First-principles data

compound; system; functional; remark; intrinsic-atomic-orbital (IAO) charge of Si (ground state) [e]
SiO2 on (1-100) 4H-SiC; "Si atom (bonded to 4 C at 1.84 to 1.91 Å; 1.8 Å from the defect's centre; 1.1 Å into the 4H-SiC from the interface) at a C dangling bond (backed by three Si) (charge 0; spin moment 1 μB; 1.4 Å into the 4H-SiC from the interface) in a stack"; HSE; one small model of the interface; 1.06
SiO2 on (110) silicon; "Si atom (bonded to 1 H at 1.65 Å and 4 Si at 2.34 to 2.53 Å; bonded to the added H; 4.5 Å into the Si from the interface) at interstitial H (charge -1; 4.5 Å into the Si from the interface) in a stack"; HSE; one small model of the interface; 0.09